| crystal | symmetry | system | method | remark | result |
|---|---|---|---|---|---|
| Nb-Al-Co compound NbAlCo4 | F-43m | - | PBEsol | without LO-TO splitting | highest Γ-point phonon frequency 405 cm-1 |
| mercury zinc sulfide HgZn2S3 | P63mc | - | PET-OMat-S+D3(BJ) (machine-learned potential) | - | VRH shear modulus G 25.91 GPa; E_VRH 68.99 GPa; C11 98.47 GPa; C12 51.17 GPa; C13 46.76 GPa; C33 130.1 GPa |
| MgBePH | P3m1 | - | HSEsol | - | calculated E_g 0.00 eV |
| scandium gallium aluminum nitride ScGaAlN3 | I4mm | - | PBEsol | - | lowest optical phonon frequency at Γ (imaginary shown as negative) 136.7 cm-1 |
| CsLi2Sb | Fm-3m | - | SevenNet-l3i5 (machine-learned potential) | - | lowest optical phonon frequency at Γ (imaginary shown as negative) 67.29 cm-1 |
| chromium nitride Cr4N | Cmmm | at p = 5 GPa | mBEEF | - | V/N 10.0 Å³/atom |
| CaAlTaO5 | C2/c | - | r²SCAN+D3(BJ) | doubtful: it includes the strain energy of another functional's geometry | E_f -3.34 eV/atom |
| W-Pt compound W3Pt | P2/m | - | HSEsol | - | average DOS within approximately ±0.4 eV of the Fermi level 0.567 states/eV per atom |
| Zn4S3Se | P-4m2 | at 4 GPa | DD-r²SCANH+SOC | - | calculated E_g 3.68 eV |
| magnesium cobalt nickel carbide MgCoNi2C | P4/mmm | - | PET-OMat-S (machine-learned potential) | - | lowest optical phonon frequency at Γ (imaginary shown as negative) 143.9 cm-1 |
| scandium indium oxide Sc6In2O | Fm-3m | - | TM | - | calculated E_g 0.00 eV |
| Ti-V-Rh-Pt compound TiV3Rh2Pt2 | Fmmm | - | MACE-MPA-0 (machine-learned potential) | - | V/N 14.3 Å³/atom |